DFT results

Ti on Zr's site in monoclinic ZrO2 (space group P21/c) (net spin 1 μB at charge +1 and 0 μB at charge 0) was studied in DFT-HSE06 (remark: the same atoms are lower as another defect), where its mass-weighted displacement ΔQ between the charge states (+1/0) equals 2.62 amu^½ Å and its largest displacement of an atom between the charge states (+1/0) equals 0.24 Å. Within DFT-r2SCAN, a Zn atom (bonded to 4 O at 1.92 to 1.98 Å) in In-Zn-O in the amorphous phase (In:Zn at. ratio 1:5) (sample 6, generated by quenching, no defect introduced) (remark: such values missed their lab check; a learned potential made the glass) is found to have a quadrupole coupling C_Q of ⁶⁷Zn of -8.2 MHz and a field-gradient asymmetry η of 0.63. Within DFT-HSE06, Ga on Hf's site next to Y on Hf's site in HfZrO4 (space group Pc) (polar orthorhombic phase, Hf and Zr in alternate (001) planes, charge -1, spin 1/2, about C1 symmetry, nucleus: Zr with 7 O at 2.02 to 2.27 Å, 2.27 Å from the atom with the most spin) (remark: a lower, rearranged state exists; the isotropic part is numerically unsure by about 3 MHz; the isotropic part lacks core polarization) is found to have an isotropic ⁹¹Zr hyperfine coupling a of 6.39 MHz. Within RPBE//rev-vdW-DF2, CH3 adsorbed on a (110) molybdenum surface already carrying 2.3 ethylcyclopentadienyl ligands per square nanometer (A = 1.75 nm²) (remark: the same calculation in rev-vdW-DF2 missed its lab check on clean surfaces) is found to have an adsorption energy (negative if bound) of -1.38 eV. Within DFT-PBEsol, a single Mn adatom on 1.5% biaxially tensile-strained Cu(100) (remark: not checked against measurements) is found to have a hopping diffusion barrier in the easiest direction of 0.538 eV and a barrier for exchange with a surface atom of 0.732 eV. Within HISS, S on the O site neighboring Zr on the Si site (S_O–Zr_Si) in quartz (O2Si) (space group P3_221, no. 154) (M_tot = 0 μ_B at q = +2, M_tot = 1 μ_B at q = +1, metastable state at q = +2) (remark: it has rearranged away from the named sites; a lower electronic state was found; such values missed their lab check) is found to have a vertical emission energy if radiative (electron capture at charge +2) of 3.63 eV and a vertical photoionization energy (hole release from charge +2) of 5.34 eV. A Cd-site vacancy neighboring an interstitial H atom (V_Cd–H_i) in CdTe (energetically preferred configuration in each charge state) was studied in DFT-r2SCAN (remark: not checked against measurements), where its lowest principal value of the elastic dipole (positive if it expands the crystal) (charge -1, Fermi level at the valence band top) equals -5.5 eV, its middle principal value of the elastic dipole (positive if it expands the crystal) (charge -1, Fermi level at the valence band top) equals -4.3 eV and its highest principal value of the elastic dipole (positive if it expands the crystal) (charge -1, Fermi level at the valence band top) equals -4.3 eV. a free-standing (111) film of 6 cation layers cut from polar orthorhombic (Pca21) ZrO2 (polar axis c, 1×2 cell, with 2 × (OH⁻ added on the positive face and H⁺ added on the negative face), doped with 2 La for Zr and 1 O vacancy per 92 Å² cell, dopants in the outermost cation layer at the polarization's negative face) was studied in PBEsol on r2SCAN+rVV10 geometries (remark: the same calculation in r2SCAN+rVV10 missed its lab check; includes a lasting rearrangement of the host), where its segregation energy from the film's middle (negative if favorable) equals -1.443 eV per La. Within rev-vdW-DF2//r2SCAN+rVV10, the etch step (*Ge)2(*GeH)Ge• + FNO(g) → (*Ge)2(*GeH)GeF + NO(g) (the dangling bond taking F from FNO) on H-terminated Ge(100)-(2×1) (one H per dimer atom) (in-plane cell area of 1.28 nm²) (remark: not checked against measurements) is found to have a reaction energy (from the separated reactants to the separated products) of -1.62 eV, a reaction energy (from the separated reactants to the adsorbed products, before desorption) of -1.89 eV and a desorption energy of the gaseous product of 0.27 eV. Within TASK, a near-interface Ge dangling bond with three Ge back-bonds at GeO2/Ge(111) (0.8 Å from interface 2 on the Ge side) (remark: one site in one model; the same calculation in HSE06 failed its lab check on Si and SiC) is found to have an effective correlation energy U (charge 0) of 0.53 eV. the reaction step RuCl4* + Al(N(CH3)2)2* → RuCl3* + Al(N(CH3)2)2Cl* on RuAl(110) with both Al and Ru in the terminating layer was studied in optB88-vdW//rev-vdW-DF2 (remark: this method puts whole depositions too far uphill), where its reaction energy (each species adsorbed separately) equals -0.13 eV. layered hexagonal (held flat) AlN with Zn on 8.33% of the cation sites and Zr on 8.33% of the cation sites (clamped to the wurtzite phase's (0001) plane at -1% biaxial strain, one quasi-random Al40Zn4Zr4N48 cell) was studied in HSE06 on r2SCAN+rVV10 geometries (remark: not checked against measurements), where its highest filled level relative to the wurtzite film's (aligned at the anions) equals 1.04 eV and its lowest empty level relative to the wurtzite film's (aligned at the anions) equals 0.42 eV. A Ga atom (bonded to 4 O at 1.85 to 1.91 Å) in amorphous In-Ga-Zn oxide (In:Ga:Zn = 1:2:1) (defect-free, quenched sample 8) was studied in HSE06 on r2SCAN geometries (remark: such values missed their lab check; a learned potential made the glass), where its quadrupole coupling C_Q of ⁷¹Ga equals -15.0 MHz. A Zn atom (bonded to 4 O; 2.67 Å from the defect) at interstitial H (charge -1; as H on metal; nearest metals Zn at 1.6 Å, Zn at 1.7 Å, Zn at 2.7 Å, In at 2.9 Å and Zn at 3.2 Å) in amorphous In-Zn oxide (In:Zn = 1:3) was studied in DFT-r2SCAN (remark: such values missed their lab check; a learned potential made the glass; usually not the lowest form at this charge; includes a lasting rearrangement of the glass), where its quadrupole coupling C_Q of ⁶⁷Zn equals -7.9 MHz and its field-gradient asymmetry η equals 0.71. A Hf atom (bonded to 6 O at 1.91 to 2.41 Å; 4.2 Å from the defect's centre; 4.1 Å into the amorphous HfO2 from the interface) at an O vacancy with added H (charge +3; 5.1 Å into the amorphous HfO2 from the interface) in a stack of amorphous HfO2 on amorphous InGaZn4O7 was studied in r2SCAN ΔSCF on HSE06 geometries (remark: atoms' shifts narrowly missed their lab check; one small model of the interface; includes a wider rearrangement of the stack; atoms move off their sites; the passivant doesn't stay bonded at the defect; the defect has rebonded away from its first site; the frozen core made Hf's shifts 21% too large in test molecules), where its core-level Hf 4f binding-energy shift (relative to the same atom without the defect) equals 0.36 eV. Within DFT-r2SCAN, Ga on Al's site at the Sb core of the 30° Shockley partial in AlSb (space group F-43m, no. 216) (Burgers vector 1/6⟨112⟩, line along ⟨110⟩, glide plane (111), core structure: glide set, with its core atoms paired along the line, one defect per 17.5 Å of line) (remark: this method missed its lab check in Si) is found to have a binding energy to the dislocation (positive if they attract, charge 0) of 0.03 eV.